DFT results

Ce6US12 in R-3
functional: r2SCAN+rVV10
plasma frequency: 0.10 eV
rms Fermi velocity: 0.09 ×10⁵ m/s
resistivity times mean free path: 419 ×10⁻¹⁶ Ω m²
lowest plasma frequency: 0.10 eV
highest plasma frequency: 0.11 eV
resistivity times mean free path along best axis: 394 ×10⁻¹⁶ Ω m²